Computed values

[r2SCAN+rVV10] orthorhombic PdS2 (010) (Pbca, orthorhombic), 5.6 Å thick film: IP = 5.71 eV
[PBEsol] AgCoO2 (R-3m), (11-20) surface, 5.7 Å film: IP = 4.50 eV
[vdW-DF-cx] LiAgSe (100) (P21, monoclinic), 12.3 Å thick film: IP = 5.01 eV
[HSE06@PBE] YAl2N3 (110) (Cmc21, orthorhombic), 15.0 Å thick film: IP = 4.57 eV
[rev-vdW-DF2] ScGeSbTe4 (R3m), sheet, 1 layer (remark: doubtful): IP = 5.05 eV
[PBE] Bi3Sb3Se3Te2S4, two-dimensional structure: IP = 5.53 eV
[PBE] SrCu2O3 (100) (Pmmn, orthorhombic), 4.0 Å thick film: IP = 4.49 eV
[HSEsol] WS2, neutral S vacancy in a sheet, 36-atom cell: IP = 6.17 eV
[HSE06@PBE] W2MoS5Se (Cm, monoclinic), two-dimensional structure, 2 monolayers (remark: doubtful): IP = 5.64 eV
[PBE] Ge4Si (C2/m), (100) surface, 11.6 Å film, hydrogen-capped: IP = 4.64 eV
[PBEsol] CuPt-type In0.5Al0.5P (11-20), 8.0 Å thick film: IP = 5.55 eV
[LDA] ordered Sn0.5Ge0.5S2 (P2/m, monoclinic), two-dimensional structure, 2 monolayers: IP = 6.63 eV
[r2SCAN+D3(BJ)] W3MoS7Te (Cm, monoclinic), two-dimensional structure, 1L nanosheet (remark: doubtful): IP = 5.45 eV
[PBEsol] CsCl-type CsBr (110) (Pm-3m, cubic), 18.0 Å thick film: IP = 5.23 eV [measured: CsBr (Pm-3m): ionisation energy = 7.29 eV (photoelectric threshold)]
[rSCAN] 2H-Ge (0001), 6.6 Å slab, dangling bonds saturated with H: IP = 4.65 eV
[PBE] CdSe, slab cut parallel to the (110) plane, thickness ~9 Å, S replacing the outermost Se atoms: IP = 5.85 eV
[PBEsol] MoSe2, two-dimensional structure: IP = 5.36 eV
[LDA] RbScO2 (11-20) (R-3m, rhombohedral), 9.6 Å thick film: IP = 3.85 eV
[PBEsol+D3(BJ)] wurtzite CdTe (P63mc), (10-10) surface, 8.1 Å film: IP = 5.39 eV [measured: CdTe (F-43m): ionisation energy = 5.72 eV]
[PBE+D3(BJ)] ordered GaP0.5Sb0.5 (100) (Pmn21, orthorhombic), 8.3 Å thick film: IP = 5.11 eV
[HSE06@PBE] LaOF (110) (F-43m, cubic), 6.1 Å thick film: IP = 5.64 eV
[HSE06@PBE] GeSiO4 (P21212), (010) surface, 9.4 Å film: IP = 8.74 eV
[PBE] In2GaAlN4 (11-20) (R3m, rhombohedral), 5.0 Å thick film: IP = 4.99 eV
[PBE] Sb2STe2, two-dimensional structure (remark: doubtful): IP = 5.69 eV
[PBE+D3(BJ)] BiSb3Se2Te4 (Pm, monoclinic), two-dimensional structure, 2 monolayers: IP = 4.82 eV
[PBE] rhombohedral LiNbO3 (11-20) (R3c, rhombohedral), 7.7 Å thick film: IP = 7.26 eV
[r2SCAN] AsSbBr3I3, two-dimensional structure (remark: doubtful): IP = 6.93 eV
[r2SCAN] zinc-blende AlAs (110) (F-43m, cubic), 8.0 Å thick film: IP = 5.66 eV [measured: AlAs (F-43m): ionisation energy = 6 eV]
[PBE] delafossite LaCuO2 (11-20), 5.7 Å thick film: IP = 3.23 eV
[LDA] MgCd2PAs (11-20) (P3m1, trigonal), 6.3 Å thick film: IP = 5.09 eV
[PBE] PbO, sheet: IP = 4.67 eV
[HSE06] Cd2HgSeTe2 (11-20) (P3m1, trigonal), 9.0 Å thick film: IP = 5.73 eV